DD-r2SCANH with spin-orbit coupling run on cubic Se3TeZn4 (space group P-43m) finished: DD-r2SCANH minimum direct gap minus fundamental gap = 0.00 eV
r²SCAN run on cubic CaMgNi4 (space group F-43m) finished: max. atomic moment = 0.39 Bohr magnetons, μ_0M_s = 0.19 T, magnitude of the spin polarisation P at the Fermi energy = 46 %, energetic preference for ferromagnetism over the lowest-lying alternative ordering = 9 meV per magnetic atom
DFT-LDA run on rhombohedral Al5Ca2Zn12 (space group R-3m) finished: elastic shear modulus = 45 GPa, elastic modulus (E) = 115 GPa
r²SCAN run on cubic HfSi (hafnium monosilicide) (space group Fm-3m) finished: ΔH_f = -0.60 eV atom⁻¹; vs expt.: HfSi (Pnma): formation enthalpy -34 kcal/mol (298 K, listed as formation energy)
HSE run on Be2TeSe (space group I-42d) finished: calculated min. direct gap = 2.93 eV, calculated E_g^SOC = 2.72 eV
r²SCAN run on orthorhombic AlGa2N3 (space group Imm2), (132)-oriented surface finished: surface energy γ = 2.20 J/m2
r2SCAN+U run on monoclinic Fe2P2O7 (ferrous pyrophosphate) (space group P2_1/c) finished: net magnetic moment μ = 0.00 μB per atom
r²SCAN run on monoclinic InS3Y (space group P2_1/m), (001)-oriented surface finished: surface energy γ = 0.07 J/m2
r2SCAN+rVV10 run on Ca2NiGe2 (space group C2/m) finished: elastic shear modulus = 40 GPa, elastic modulus (E) = 100 GPa
r²SCAN run on tetragonal BePt4Zn3 (space group P4/mmm) finished: K_0 = 205 GPa
r2SCAN+rVV10 run on Sr3Ga2P4 (space group C2/c) finished: volumetric mass density = 3.94 g/cc, decomposition energy ΔE_d (compound minus competing phases) = -15 meV/atom, atomisation energy per atom = 3.96 eV atom⁻¹; vs expt.: density 3.931 g/cm³ (monoclinic, single crystal, 200 K, X-ray density)
r²SCAN run on orthorhombic IrNaO4Y (space group Pnma) finished: net magnetic moment μ = 0.00 μB per atom